DFT results

Crystal; Space group; System; Functional; Remark; Isotropic ¹⁸¹Ta hyperfine coupling a [MHz]
4H-carborundum; P63mc, No. 186; Ta-on-Si substitution (Ta_Si), 4H polytype, charge 0, spin 1/2, on the quasi-cubic site of Si, about C1 symmetry, nucleus: Ta with 5 C at 2.02 to 2.92 Å, part of the defect and with the most spin; HSE06 hybrid DFT; "transition-metal guests' couplings missed their lab check; not fully relaxed; much of the isotropic part may be the PAW potential's error; the PAW potential made test molecules' isotropic parts too large; the orbital term is left out, and may be large; the isotropic part lacks core polarization; in a test radical the isotropic part was over 25% off the all-electron value"; -221